Computed values

Calculations on IrLaP (P6₃/mmc) with r2SCAN meta-GGA yield an orientationally averaged unscreened plasma frequency of 4.636 eV, an intraband plasma frequency ωp (E ∥ ab) of 5.307 eV, a c-axis Drude plasma frequency of 2.856 eV, a (ρλ)_avg over directions of 11.88 10⁻¹⁶ Ω m², an ab-plane ρ × λ of 9.750 10⁻¹⁶ Ω m² and a ρλ along the c-axis of 21.06 10⁻¹⁶ Ω m².

With r2SCAN meta-GGA, we obtain for Rh₂ScCa (P4/mmm) (on the lattice of CaYRh2) an orientationally averaged unscreened plasma frequency of 5.341 eV, an intraband plasma frequency ωp (E ∥ ab) of 5.424 eV, a c-axis Drude plasma frequency of 5.171 eV, a (ρλ)_avg over directions of 13.82 10⁻¹⁶ Ω m², an ab-plane ρ × λ of 13.49 10⁻¹⁶ Ω m² and a ρλ along the c-axis of 14.53 10⁻¹⁶ Ω m².

With GGA-PBEsol, we obtain for SnLaAl (P4/nmm) (remark: doubtful: two programs disagree under PBEsol) an orientationally averaged unscreened plasma frequency of 3.318 eV and an intraband plasma frequency ωp (E ∥ ab) of 3.692 eV.

Calculations on Mg₄SrLa (F-43m) with GGA-PBEsol yield an orientationally averaged unscreened plasma frequency of 2.935 eV, a (ρλ)_avg over directions of 22.60 10⁻¹⁶ Ω m², a Poisson's ratio from the Hill-averaged bulk and shear moduli of 0.247, an isotropic aggregate VP of 4.343 km s⁻¹, a polycrystalline shear wave velocity of 2.517 km s⁻¹ and a θD from elastic constants of 271.4 K.